{"formula": "Ga1 Ir3", "sg": "Fm-3m", "xc": "LDA", "remark": "doubtful: it includes the strain energy of another functional's geometry", "formation energy [eV/atom]": 0.26}